Compound	System	Functional	Remark	Result
an N dangling bond (backed by three Ga) near the interface of Si3N4 on the polar faces of GaN	0.8 Å into the GaN from interface 2, the N face, (000-1), of GaN against Si3N4, total charge 0, reaction: N• + H2 → N-H + H	r2SCAN meta-GGA	one path at one site in one model; the released atom ends up bonded, not free; not checked against measurements	transition-state energy, E_TS, with the bare neutral dangling bond and H2 in the gas phase as the energy zero 0.36 eV; asymptotic reaction energy (separated reactants to separated products) -0.10 eV
a Si dangling bond (backed by three O) near the interface of SiO2 on Si(110)	4.3 Å into the amorphous SiO2 from interface 2, total charge 0, reaction: Si• + H2 → Si-H + H	RPBE	one path at one site in one model; no saddle lies above both ends; the same calculation in HSE06 missed its lab check	transition-state energy, E_TS, with the bare neutral dangling bond and H2 in the gas phase as the energy zero 0.93 eV
near-interface N dangling bond back-bonded to three Ga for Si3N4 on polar Al0.25Ga0.75N faces	0.9 Å into the Al0.25Ga0.75N from interface 2, the N face, (000-1), of Al0.25Ga0.75N against Si3N4, total charge 0, reaction: N• + H2 → N-H + H	RPBE	one path at one site in one model; the released atom ends up bonded, not free; no saddle lies above both ends; not checked against measurements	transition-state energy, E_TS, with the bare neutral dangling bond and H2 in the gas phase as the energy zero 1.20 eV